Calculated properties

At the r2SCAN+rVV10 level, the band of the O-H stretch of weakly hydrogen-bonded OH bonded to Si (the lower in wavenumber of 2 such; one mode per cell) at the reacting site before the step O-HfBr3* + H → O-HfBr2* + HBr (earlier: HfBr4 binds at O-H and loses Br as HBr) on SiO2(101) (α-cristobalite, 4.9 single silanols/nm²) (cell area 1.6 nm²) (remark: such values missed their lab check in r2SCAN+rVV10) shows a harmonic frequency of 3627 cm^-1 and a harmonic frequency ω of the deuterated analog (D for H) of 2642 cm^-1.